compound; symmetry; case; functional; remark; calculated bandgap [eV]; experiment
3C-AlN; -; -; GW (G0W0@HSE06); -; 5.36; band gap 5.4 eV (zincblende, 298 K)
Zr₂CoSi₂; Immm; -; LDA; -; 0.00; -
HfOI₂; R3m; P = 1.5 GPa; HSE06+D3; -; 1.86; -
Pd₃InSn₂; P6̄m2; P = 3 GPa; LDA; -; 0.00; -
VSnO₄; I4₁md; 90° spiral magnetic order; PBEsol; -; 0.00; -
TiSnTeS3; -; sheet; HSE06; -; 0.00; -
LiTiHf₂O₆; I4/m; -; v2-sregTM; -; 0.00; -
CeIrAl₄Ga₂; P4/mmm; applied [110]–[001] shear of +6.75%; vdW-DF2; -; 0.00; -
SrMgZn2In2; P-3m1; -; WC; -; 0.00; -
VPt3Se6Te2; P3m1; -; HSE06+D3(BJ); -; 0.00; -
AgCuS₂; P2₁/c; -; r2SCAN; -; 0.00; -
Ta₂Rh₃; I4/mmm; -; LDA+SOC; -; 0.00; -
TaNi2Al5; I4/mmm; -; HISS; -; 0.00; -
La2GeBr2; P-3m1; +2.25% shear strain between [1-100] and [11-20]; TPSSh; -; 0.66; -
Sr4Pd8Bi3Sb; Fmm2; -; PBEsol; -; 0.00; -
NbMo₃Se₆Te₂; P3m1; -; LAK; -; 0.00; -
CrSi; P2₁3; (111)-plane biaxial strain: +3%; r2SCAN; -; 0.00; unstrained CrSi (P213): band gap 0 eV (metallic, no gap)
Ni₅Si; Cmmm; -; PBEsol; -; 0.00; -
MnFe2Al3; Cmmm; -; WC; -; 0.00; -
W₂RuPd₂Si₄; P3m1; with the lattice vectors of W₂RuNi₂Si₄; OFR2; -; 0.00; -
C24H15F6O8PSe8; P-1; -; ωB97X; doubtful; 3.25; -
Cs2KBiBr6; Fm-3m; -; r²SCAN0; -; 5.24; -
MgZrCd; P4/nmm; -; PBEsol; -; 0.00; -
UPTe; I4/mmm; -; HSE06; -; 0.00; -
CaSF; C2/m; -; HSE06; -; 3.47; -
Ni₂SSe₂; R3̄m; -; PBEsol; -; 0.00; -
SrSb₄O₆Br₂; I4/mmm; (001)-plane biaxial strain: +0.75%; HSE06+D3; -; 0.97; -
La₄PtZn₂Pd; Pmm2; with the lattice vectors of La₄PtNi₂Pd; OFR2; -; 0.00; -
Hg2ZnTe3; Immm; on the lattice of Cd2ZnTe3; AM05; -; 0.00; -
AgCu4Mg3Zn; Fmm2; -; HISS; -; 0.00; -
MgPbSSe; R3m; +2.4% uniaxial strain along [0001]; vdW-DF-cx; -; 0.66; -
La₄PdAg₃; Pmm2; -; HISS+SOC; -; 0.00; -